Task: estimate the TASK on r2SCAN geometries result for bulk Ge (Fd-3m) containing Al_Ge defects at a site fraction of 0.781% (3.4×10²⁰ cm⁻³) (periodic array of neutral dopants, at the undoped r2SCAN lattice, no spin-orbit coupling, conduction band edge taken at L) (remark: the same calculation in HSE06 missed its lab check).
Answer: shift of the absorption edge to higher energy 0.432 eV, optical effective mass of the valence-band holes 0.252 mₑ and ħω_p 1.37 eV